First-principles data

[rev-vdW-DF2] MoCl on Si-terminated tetragonal MoSi₂(112) in the presence of preadsorbed oxygen (12.1 × 10¹⁴ atoms/cm²), supercell area of 1.24 nm² (remark: the surface itself rearranges; the layer rearranges into a higher form than its reference, and a lower one may exist; an adsorbed atom has sunk below the surface; the layer has a lower arrangement that the search missed; may include a further rebuilding of the surface): shortest interfacial Mo–Si bond, adsorbate Mo to surface Si = 2.49 Å, shortest Mo-Mo bond length at the adsorbate/surface interface = 2.64 Å, shortest interfacial Cl–Si bond, adsorbate Cl to surface Si = 2.21 Å, adsorbate Mo–Cl bond length = 2.55 Å